Computed values

r2SCAN predicts that the (11-1) facet of NbSi15B8P8 in C2 has a surface energy of 1.60 J/m².
r2SCAN predicts that the (0001) facet of Dy2PdZn16 in R3m has a surface energy of 1.18 J/m².
r2SCAN gives the (221) surface of W in Pm-3n a surface energy of 3.92 J/m². Experimentally, W (Im-3m) has a mean surface energy of 2.9 J/m² (crystal-vapor).
r2SCAN gives the (20-21) facet of AgScO2 in P63/mmc (remark: may be polar) a surface energy of 1.12 J/m².